First-principles data

1. ZrWMo2S8 (zirconium tungsten molybdenum sulfide) in P-6m2, neutral vacancy on the S sublattice (V_S) (site 4 of 4), 36-atom cell: rVV10 electronic DOS in a window of about ±0.4 eV centered on the Fermi energy 0.222 states/eV per atom
2. TaRuPt4 in F-43m: DFT (r2SCAN) electronic DOS in a window of about ±0.4 eV centered on the Fermi energy 0.698 states/eV per atom, degree of spin polarisation around EF -26.81 %, maximum site-projected spin moment 1.762 μ_B